Simulation summary

Rh2O3(II)-type Al2O3(100) surface, 14.2 Å thick by LDA => electron affinity χ 2.4 eV; vs measured: Al2O3 (phase not stated): electron affinity 1.92 eV
MoN in P63/mmc, neutral O interstitial, 32-atom cell by PBE+U => density of states within about 0.4 eV of the Fermi energy 0.320 states/eV per atom
HfNb2CN2 in P-3m1, (10-10) surface, 10.9 Å film by PBEsol => surface energy γ 2.6 J/m^2
GaAlInP3(11-20) surface in P3m1, #156, 9.9 Å thick by PBE (remark: doubtful: it includes the strain energy of another functional's geometry) => surface energy γ 0.7 J/m^2